Computed values

Q: What does DFT-PBEsol give for Sr substituting for Ca in CaAg2Se2 [P-3m1] (1 in 6)?
A: The calculated widest band gap in the vicinity of the Fermi level is 0.467 eV and the calculated HOMO-LUMO gap is 0.467 eV.

Task: estimate the HISS result for V_Ca⁰ (next to 3 Ca, 1 La and 12 Ni) in Ni₈LaCa₃ [R3m, No. 160] (periodic cell with 36 atoms).
Answer: density of states within about 0.4 eV of the Fermi energy 0.348 states/eV per atom

Task: estimate the DFT-HSE06 result for a (101) film of Ta3WRu2 (about 9 Å thick ({310} on the underlying cubic axes), with Cu for the outermost Ru).
Answer: calculated band gap 0.00 eV

Task: estimate the DFT-HSE06 result for BiScSr₂O₆ [R3̄, No. 148].
Answer: conduction-band effective mass 0.61 m_e

Q: What does DFT (LDA) give for Csᵢ⁰ in RbCsH₂ [P4/mmm, No. 123] (periodic cell with 32 atoms) (remark: doubtful: the moment doesn't fit the electron count, so bands are partly filled on this k-mesh)?
A: The total magnetic moment per cell is 0.808 Bohr magnetons and the largest on-site spin moment is 0.180 Bohr magnetons.

Q: What does DFT-r2SCAN give for Nb3PdS6 [R-3]?
A: The density of states within about 0.2 eV of the Fermi energy is 0.705 states/eV per atom.

Task: estimate the DFT (LDA) result for V_P⁰ (site 1 of 2) in Y₈P₃S₄ [C2/m, No. 12] (periodic cell with 30 atoms).
Answer: density of states within about 0.4 eV of the Fermi energy 0.427 states/eV per atom

Task: estimate the DFT-HSE06 result for orthorhombic silver aluminium oxide (100) (8.0 Å thick film).
Answer: ionization potential 6.16 eV